the zinc beryllium selenide ZnBe₄Se₅ in #82 was studied in r2SCAN+rVV10, where its formation energy per atom equals -0.91 eV per atom.
Ag15AuHg3In5 in C2/m was studied in r2SCAN, where its formation energy per atom equals -0.03 eV per atom.
Within r2SCAN, SnSc₁₅YSi₁₅O₅₆ in #167 is found to have a formation energy per atom of -3.32 eV per atom.
Within r2SCAN, the titanium zinc oxide Ti₂ZnO in #63 is found to have a formation energy per atom of -1.47 eV per atom.
Within r2SCAN, the lithium zinc fluoride Li₂ZnF₄ in #65 is found to have a formation energy per atom of -2.85 eV per atom.
Hf₂TlAsSe₂ in #164 was studied in r2SCAN+rVV10, where its formation energy per atom equals -1.13 eV per atom.
Within r2SCAN, ScAuZnBa₂O₃ in #129 is found to have a formation energy per atom of -2.46 eV per atom.
the titanium ruthenium silicide Ti₂RuSi in #225 was studied in r2SCAN, where its formation energy per atom equals -0.49 eV per atom.
Within r2SCAN+rVV10, the cesium niobium antimonide CsNb₃Sb₃ in #164 is found to have a formation energy per atom of -0.45 eV per atom.
the sodium iridium oxide NaIrO₃ in #148 was studied in r2SCAN, where its formation energy per atom equals -1.18 eV per atom.
Th₆N₅F in #12 was studied in PBEsol, where its formation energy per atom equals -1.79 eV per atom.
the cobalt ruthenium aluminum germanide Co₆Ru₂Al₁₇Ge₃ in #38 was studied in r2SCAN, where its formation energy per atom equals -0.40 eV per atom.
Within r2SCAN, the sodium magnesium aluminum hydride NaMgAlH₆ in #150 is found to have a formation energy per atom of -0.19 eV per atom.
Ca3Cu4MgN4 in P-4m2 was studied in r2SCAN, where its formation energy per atom equals -0.59 eV per atom.
Al₅As₃SeS₂ in #26 was studied in r2SCAN+rVV10, where its formation energy per atom equals -0.84 eV per atom.
TaNb2Bi in P4/nmm was studied in r2SCAN, where its formation energy per atom equals -0.03 eV per atom.